{"formula": "R-3m Sb2Te3(0001) on R-3 MgPSe3(0001)", "xc": "r2SCAN+rVV10", "separation work [J/m^2]": 0.22, "minimum interfacial distance [Å]": 3.75, "interface dipole barrier [eV]": 0.04}
{"formula": "Pd5B2 in contact with c-BN (001)", "xc": "r2SCAN with HSE06 band edges", "remark": "this method failed its lab check", "Φ_Bn [eV]": 2.92, "Φ_Bp [eV]": 2.86}
{"formula": "L12 VRh3 (100)/orthorhombic Gd3NbO7 (010) junction", "xc": "r2SCAN+rVV10", "remark": "this method failed a lab check: work of separation", "separation work [J/m^2]": 1.61}
{"formula": "orthorhombic BaCO3 (001)/hexagonal ZnO (10-10) junction", "xc": "r2SCAN+rVV10", "separation work [J/m^2]": 1.11, "minimum interfacial distance [Å]": 2.04, "interface dipole barrier [eV]": -3.35}
{"formula": "crystalline W3HfN4 in contact with ZrO2, with 4.5 O/nm² at the interface", "xc": "r2SCAN with HSE06 band edges", "remark": "a learned potential made the glass; doubtful", "Φ_Bp [eV]": 3.492}
{"formula": "N_Si at the Y3Si5(0001)/Si(111) interface", "case": "1.3 x 10^14 cm^-2", "xc": "r²SCAN", "remark": "another sort of site lies lower; a lone dopant may differ; an idealized interface; this method failed its lab check", "E(X_Si, interface) − E(X, main interface site) [eV]": 0.00, "energy difference ΔE (Si site in the bulk-like region of Y3Si5 minus main interfacial site) [eV]": 0.83, "E_rel of an interstitial in the Y3Si5 interior vs. the main interface site [eV]": 0.00}
{"formula": "Si_Ge at the NiGe(101)/Ge(111) interface", "case": "1.79 x 10^14 cm^-2", "xc": "HSE", "remark": "an idealized interface; the same calculation in r2SCAN failed its lab check", "electron injection barrier at the contact [eV]": 0.47, "hole barrier height [eV]": 0.28}
{"formula": "tetragonal AlGaAs2 (100) [zincblende (110)]/cubic CuBr (110) interface", "xc": "r2SCAN+rVV10 with HSE06 band edges", "remark": "not checked against measurements", "hole barrier from AlGaAs2 into CuBr [eV]": 0.73, "electron barrier from CuBr into AlGaAs2 [eV]": 0.29}
{"formula": "cubic CdS (100)/cubic GaAs (100) interface, coincidence cell 2", "xc": "r2SCAN+rVV10 with HSE06 band edges", "remark": "this method missed its lab check", "electron barrier from GaAs into CdS [eV]": -0.39}
{"formula": "cubic TiW (111) [bcc (111)]/orthorhombic ZrTe5 (010) junction", "xc": "r2SCAN+rVV10", "separation work [J/m^2]": 2.45, "minimum interfacial distance [Å]": 2.69, "V_CPD [eV]": -1.05}
{"formula": "GaN channel with a Ba0.8Be0.2O dielectric", "xc": "r2SCAN with hybrid band edges", "remark": "a learned potential made the glass; this method failed a lab check: barrier for electrons", "conduction band offset (CBO, Ba0.8Be0.2O minus GaN) [eV]": 0.985}
{"formula": "tetragonal Ba2SnO4 (001)/hexagonal K3P (0001) junction", "xc": "r2SCAN+rVV10", "separation work [J/m^2]": 0.38, "minimum interfacial distance [Å]": 2.54, "interface dipole barrier [eV]": -0.25}
{"formula": "monoclinic LaNbO4 (22-1)/tetragonal Zn3P2 (101) junction", "xc": "r2SCAN+rVV10", "separation work [J/m^2]": 0.86, "minimum interfacial distance [Å]": 2.07, "interface dipole barrier [eV]": -0.81}
{"formula": "orthorhombic CaMnO3 (010)/orthorhombic Ca3VN3 (100) junction", "xc": "r2SCAN+rVV10", "separation work [J/m^2]": 2.72, "minimum interfacial distance [Å]": 1.95, "interface dipole barrier [eV]": 4.13}
{"formula": "Ti3Ga in contact with diamond (110)", "xc": "r2SCAN with HSE06 band edges", "remark": "this method failed its lab check", "Φ_Bn [eV]": 4.18, "Φ_Bp [eV]": 1.12}
{"formula": "junction between In0.25Al0.75N and In0.375Ga0.625N, strained to ZnO (0001)", "xc": "HSE06+SOC", "remark": "this method failed a lab check: barrier for holes", "hole barrier from In0.25Al0.75N into In0.375Ga0.625N [eV]": -0.638}
{"formula": "Er3Si5 on Si(111), with segregated Ir", "xc": "r2SCAN with HSE06 band edges", "remark": "this method failed its lab check; 4f levels left out", "Φ_Bn [eV]": 0.18, "Φ_Bp [eV]": 0.94}
{"formula": "4H-SiC channel with a Nd0.6Sc0.4O1.5 dielectric", "xc": "r²SCAN", "remark": "a learned potential made the glass", "gate dielectric density [g/cc]": 5.557, "optical permittivity of the dielectric": 4.064}
{"formula": "Gd3Si5 in contact with 4H-SiC (0001)", "xc": "r²SCAN", "interfacial energy [J/m^2]": 1.78}
{"formula": "columbite CaNb2O6 (100)/hexagonal perovskite Ba5Nb4O15 (0001) junction", "xc": "r2SCAN+rVV10", "separation work [J/m^2]": 1.59, "minimum interfacial distance [Å]": 2.29, "interface dipole barrier [eV]": -1.28}
{"formula": "junction between LaAlO3 and SrTiO3, strained to LaAlO3 (001)", "xc": "a dielectric-dependent hybrid+SOC", "remark": "this method failed a lab check: barrier for electrons", "electron barrier from LaAlO3 into SrTiO3 [eV]": -1.863}
{"formula": "tetragonal TiAl3 (001)/CrB-type NiB (010) junction", "xc": "r2SCAN+rVV10", "separation work [J/m^2]": 3.34, "minimum interfacial distance [Å]": 2.36, "V_CPD [eV]": -0.72}
{"formula": "α-Ti3AlC2 (0001)/MoSi2-type OsAl2 (001) junction", "xc": "r2SCAN+rVV10", "remark": "this method failed a lab check: work of separation", "separation work [J/m^2]": 3.59}
{"formula": "film of orthorhombic Cu2GeTe3 (121) on tetragonal SnO2 (101)", "xc": "r2SCAN+rVV10 with HSE06 band edges", "remark": "this method failed a lab check: a barrier's change between two metals on one substrate", "Φ_Bn [eV]": -0.12, "Φ_Bp [eV]": 2.98}